crystal; symmetry; system; functional; remark; result
ZnRh2; No. 227; -; PBEsol; -; "Poisson's ratio (Voigt–Reuss–Hill average) 0.384; isotropic aggregate V_P 5.031 km s⁻¹; S-wave velocity of the polycrystalline material 2.180 km s⁻¹; Debye temperature Θ_D from the average sound velocity 298.0 K"
Sc3WO; No. 221; -; LDA; -; "Poisson's ratio (Voigt–Reuss–Hill average) 0.277; isotropic aggregate V_P 5.898 km s⁻¹; S-wave velocity of the polycrystalline material 3.277 km s⁻¹; Debye temperature Θ_D from the average sound velocity 435.1 K"
NaAgF6; No. 148; -; PBEsol; doubtful: two programs disagree under PBEsol; "Poisson's ratio (Voigt–Reuss–Hill average) 0.244; isotropic aggregate V_P 2.398 km s⁻¹"
cubic double perovskite strontium aluminum tantalate; -; under 10 GPa; PBEsol; -; "Poisson's ratio (Voigt–Reuss–Hill average) 0.254; isotropic aggregate V_P 7.553 km s⁻¹; S-wave velocity of the polycrystalline material 4.335 km s⁻¹; Debye temperature Θ_D from the average sound velocity 640.7 K"
TiFe4Au; F-43m; -; EAM (force field); -; "Poisson's ratio (Voigt–Reuss–Hill average) 0.319; isotropic aggregate V_P 5.492 km s⁻¹; S-wave velocity of the polycrystalline material 2.830 km s⁻¹; Debye temperature Θ_D from the average sound velocity 398.6 K"
La3SnO; No. 221; -; LDA; -; "Poisson's ratio (Voigt–Reuss–Hill average) 0.307; isotropic aggregate V_P 4.171 km s⁻¹; S-wave velocity of the polycrystalline material 2.199 km s⁻¹; Debye temperature Θ_D from the average sound velocity 251.2 K"
NbWV4; No. 216; -; PBEsol; -; "Poisson's ratio (Voigt–Reuss–Hill average) 0.336; isotropic aggregate V_P 6.015 km s⁻¹; S-wave velocity of the polycrystalline material 2.992 km s⁻¹; Debye temperature Θ_D from the average sound velocity 412.1 K"
CaYSn2; No. 38; -; PBEsol; -; "Poisson's ratio (Voigt–Reuss–Hill average) 0.267; isotropic aggregate V_P 4.221 km s⁻¹; S-wave velocity of the polycrystalline material 2.380 km s⁻¹; Debye temperature Θ_D from the average sound velocity 260.7 K"
SrZrCu2Zn2; No. 164; -; PBEsol; -; "Poisson's ratio (Voigt–Reuss–Hill average) 0.324; isotropic aggregate V_P 4.051 km s⁻¹; S-wave velocity of the polycrystalline material 2.066 km s⁻¹; Debye temperature Θ_D from the average sound velocity 257.0 K"
TaMoAu2; No. 47; -; PBEsol; -; "Poisson's ratio (Voigt–Reuss–Hill average) 0.344; isotropic aggregate V_P 4.438 km s⁻¹; S-wave velocity of the polycrystalline material 2.162 km s⁻¹; Debye temperature Θ_D from the average sound velocity 284.9 K"
Nb6VPt; No. 200; -; PBEsol; -; "Poisson's ratio (Voigt–Reuss–Hill average) 0.330; isotropic aggregate V_P 5.607 km s⁻¹; S-wave velocity of the polycrystalline material 2.827 km s⁻¹; Debye temperature Θ_D from the average sound velocity 368.1 K"
TiRuTe; No. 216; -; r2SCAN; -; "Poisson's ratio (Voigt–Reuss–Hill average) 0.333; isotropic aggregate V_P 5.434 km s⁻¹; S-wave velocity of the polycrystalline material 2.718 km s⁻¹; Debye temperature Θ_D from the average sound velocity 340.4 K"
ordered Sn0.5Si0.5O2; No. 20; -; PBEsol; doubtful: two programs disagree under PBEsol; Poisson's ratio (Voigt–Reuss–Hill average) -0.033
MoAgCu2; Pmm2; -; PBEsol; -; "Poisson's ratio (Voigt–Reuss–Hill average) 0.398; isotropic aggregate V_P 4.773 km s⁻¹; S-wave velocity of the polycrystalline material 1.964 km s⁻¹; Debye temperature Θ_D from the average sound velocity 275.5 K"
Mg3GaN; Pm-3m; -; PBEsol; -; "Poisson's ratio (Voigt–Reuss–Hill average) 0.217; isotropic aggregate V_P 6.694 km s⁻¹; S-wave velocity of the polycrystalline material 4.025 km s⁻¹; Debye temperature Θ_D from the average sound velocity 532.0 K"
Ta3Pt; Pm-3n; -; EAM (force field); -; "Poisson's ratio (Voigt–Reuss–Hill average) 0.368; isotropic aggregate V_P 3.808 km s⁻¹; S-wave velocity of the polycrystalline material 1.739 km s⁻¹; Debye temperature Θ_D from the average sound velocity 222.2 K"
NbAgNi4; No. 216; -; MACE-MPA-0 (machine-learned potential); -; "Poisson's ratio (Voigt–Reuss–Hill average) 0.308; isotropic aggregate V_P 5.955 km s⁻¹; S-wave velocity of the polycrystalline material 3.139 km s⁻¹; Debye temperature Θ_D from the average sound velocity 445.0 K"
Cs3NaS; Pm-3m; -; SOGGA; -; "Poisson's ratio (Voigt–Reuss–Hill average) 0.274; isotropic aggregate V_P 2.395 km s⁻¹; S-wave velocity of the polycrystalline material 1.336 km s⁻¹; Debye temperature Θ_D from the average sound velocity 112.5 K"
BaFeRuO6; No. 149; -; PBEsol; doubtful; "Poisson's ratio (Voigt–Reuss–Hill average) 0.330; isotropic aggregate V_P 5.454 km s⁻¹; S-wave velocity of the polycrystalline material 2.750 km s⁻¹; Debye temperature Θ_D from the average sound velocity 382.9 K"
LuHfZr2; No. 65; -; PBEsol; -; "Poisson's ratio (Voigt–Reuss–Hill average) 0.299; isotropic aggregate V_P 3.774 km s⁻¹; S-wave velocity of the polycrystalline material 2.022 km s⁻¹; Debye temperature Θ_D from the average sound velocity 236.6 K"
Lu2MnNi3Ge4; No. 21; -; r2SCAN; -; "Poisson's ratio (Voigt–Reuss–Hill average) 0.296; isotropic aggregate V_P 4.890 km s⁻¹; S-wave velocity of the polycrystalline material 2.632 km s⁻¹; Debye temperature Θ_D from the average sound velocity 351.2 K"
zinc-blende gallium bismide; -; -; PET-OMAD-S (machine-learned potential); -; "Poisson's ratio (Voigt–Reuss–Hill average) 0.327; isotropic aggregate V_P 2.853 km s⁻¹; S-wave velocity of the polycrystalline material 1.445 km s⁻¹; Debye temperature Θ_D from the average sound velocity 152.5 K"
Mg2Sc6N; No. 225; -; r2SCAN; -; "Poisson's ratio (Voigt–Reuss–Hill average) 0.211; isotropic aggregate V_P 6.660 km s⁻¹; S-wave velocity of the polycrystalline material 4.030 km s⁻¹; Debye temperature Θ_D from the average sound velocity 478.9 K"
Ba2ZrTaO6; No. 225; -; r2SCAN; -; "Poisson's ratio (Voigt–Reuss–Hill average) 0.275; isotropic aggregate V_P 6.376 km s⁻¹; S-wave velocity of the polycrystalline material 3.552 km s⁻¹; Debye temperature Θ_D from the average sound velocity 485.1 K"
Zr6AuAg; No. 200; -; PBEsol; -; "Poisson's ratio (Voigt–Reuss–Hill average) 0.315; isotropic aggregate V_P 4.668 km s⁻¹; S-wave velocity of the polycrystalline material 2.428 km s⁻¹; Debye temperature Θ_D from the average sound velocity 296.1 K"
In2Sc5TiAg4; No. 139; -; PBEsol; -; "Poisson's ratio (Voigt–Reuss–Hill average) 0.344; isotropic aggregate V_P 4.446 km s⁻¹; S-wave velocity of the polycrystalline material 2.168 km s⁻¹; Debye temperature Θ_D from the average sound velocity 268.3 K"
Mg3InN; Pm-3m; -; LDA; -; "Poisson's ratio (Voigt–Reuss–Hill average) 0.230; isotropic aggregate V_P 6.000 km s⁻¹; S-wave velocity of the polycrystalline material 3.552 km s⁻¹; Debye temperature Θ_D from the average sound velocity 462.6 K"
LaAlF6; Fm-3m; -; PBEsol; -; Poisson's ratio (Voigt–Reuss–Hill average) 0.334
Ir4N; No. 221; -; optB86b-vdW; -; "Poisson's ratio (Voigt–Reuss–Hill average) 0.405; isotropic aggregate V_P 4.556 km s⁻¹; S-wave velocity of the polycrystalline material 1.821 km s⁻¹; Debye temperature Θ_D from the average sound velocity 258.6 K"
Hf3Ga; No. 223; -; PBEsol; -; "Poisson's ratio (Voigt–Reuss–Hill average) 0.265; isotropic aggregate V_P 4.033 km s⁻¹; S-wave velocity of the polycrystalline material 2.282 km s⁻¹; Debye temperature Θ_D from the average sound velocity 280.9 K"
TiOs2Sn; Fm-3m; -; LDA; -; "Poisson's ratio (Voigt–Reuss–Hill average) 0.299; isotropic aggregate V_P 5.423 km s⁻¹; S-wave velocity of the polycrystalline material 2.903 km s⁻¹; Debye temperature Θ_D from the average sound velocity 389.9 K"
NbMo3; No. 71; -; PBEsol; -; "Poisson's ratio (Voigt–Reuss–Hill average) 0.310; isotropic aggregate V_P 6.359 km s⁻¹; S-wave velocity of the polycrystalline material 3.338 km s⁻¹; Debye temperature Θ_D from the average sound velocity 442.9 K"